ωB97X-D3(BJ) run on gaseous LaCp2(SiH3)⁺, doublet, rearranged, cation of: bis(cyclopentadienyl)(silyl)lanthanum finished: closest La-C distance = 2.706 Å, R_La–Si = 3.123 Å